## CaCdCo4O8 [F-43m]
HSE results
calculated band gap: 3.66 eV

## Hf3Ti5N8 [P2/m], +1% isotropic strain within the (001) plane
r2SCAN+rVV10 results
calculated band gap: 0.00 eV

## hexagonal YH3O3 [P63/m]
GGA-PBE results
calculated band gap: 3.78 eV

## WMoTe4, nanosheet
r²SCAN results
calculated band gap: 1.12 eV

## InGa3O6 [Cm]
HSE06@PBE results
calculated band gap: 3.21 eV
observed: (In0.25Ga0.75)2O3 (alloy): band gap = 4.55 eV (PLD film)

## Ga6NP5 [C222], +2.4% isotropic strain within the (001) plane
HSE06@PBE results
calculated band gap: 1.27 eV

## Al4Te2SeS [P3m1]
GW (G0W0 from PBE) results
calculated band gap: 1.66 eV

## antifluorite magnesium methanide
DFT-LDA results
calculated band gap: 0.76 eV

## HfTi3O8 [Cm], -1.2% biaxial strain in the (001) plane
GFN1-xTB (tight binding) results
calculated band gap: 1.96 eV

## Ti4AlN3 [P63/mmc]
LAK results
calculated band gap: 0.00 eV
observed: band gap = 0 eV (a metal, no gap)

## CsRbCl8 [Pc], -0.75% isotropic strain within the (100) plane
AM05 results
calculated band gap: 2.48 eV

## HfNbO4 [P21]
r²SCAN results
calculated band gap: 0.00 eV

## cadmium(II) oxide [F-43m]
HSE results
calculated band gap: 0.99 eV
observed: CdO (phase not stated): band gap = 0.84 eV (100 K, indirect, thermoreflectance)

## Pt2Al3 [P-3m1], fixed Pt2Ga3 cell
TPSS results
calculated band gap: 0.00 eV

## Ca3PbF8 [P4/mmm], +1.8% [110]/[001] shear strain
HSE06@PBE results
calculated band gap: 6.05 eV

## Ag2GaAlO4 [C2/m], 15 GPa
HSE06@PBE results
calculated band gap: 2.06 eV

## 10H-carborundum [P3m1]
r²SCAN results
calculated band gap: 2.40 eV
observed: SiC (4H, P63mc): band gap = 3.26 eV (below 5 K)

## ZnSnN2 [R-3m]
GGA-PBEsol results
calculated band gap: 0.72 eV

## Sr2PbSnO6 [C2/m], +1.5% biaxial strain in the (001) plane
HSE06@PBE results
calculated band gap: 1.69 eV

## Al2SeS [R3m], at 1.5 GPa
HSE results
calculated band gap: 1.78 eV

## wurtzite CdS [P63mc]
GGA-PBE results
calculated band gap: 1.11 eV
observed: band gap = 2.42 eV (wurtzite, at Γ)

## BaSbCl [Cc], ε_[010] = +1%, uniaxial
GGA-PBEsol results
remark: doubtful: the gap is so narrow that the bands may be crossed or inverted
calculated band gap: 0.04 eV

## Th3Al2 [P4/mbm], -1.5% biaxial strain in the (001) plane
GGA-PBEsol results
calculated band gap: 0.00 eV
observed: unstrained Th3Al2 (tetragonal, P4/mbm): band gap = 0 eV (a metal, no gap)

## Ge3Si [R3m], +3.6% shear strain between [0001] and [11-20]
B3LYP results
calculated band gap: 1.16 eV

## AgInCuSn [Pmn21]
PBE+D3(BJ) results
calculated band gap: 0.00 eV

## MgCd2HgTe4 [Cm], +2.4% uniaxial strain along [001]
PBE+D3(BJ) results
calculated band gap: 0.68 eV

## Ti2SiN4 [Cc]
GGA-PBEsol results
calculated band gap: 1.33 eV

## Zn2SSe [R3m]
GLLB-SC results
calculated band gap: 2.44 eV

## Li2NbBiO6 [R3], +4.5% biaxial strain in the (0001) plane, other dimensions held
GGA-PBEsol results
calculated band gap: 1.30 eV

## MoSTe [Cm], +1.5% uniaxial strain along [001]
GW (G0W0 from PBEsol) results
calculated band gap: 0.91 eV

## In6PNAs4 [Pmm2], +2.4% isotropic strain within the (001) plane
GGA-PBEsol results
calculated band gap: 0.00 eV

## SrVSn2Si2 [Amm2]
GGA-PBEsol results
calculated band gap: 0.00 eV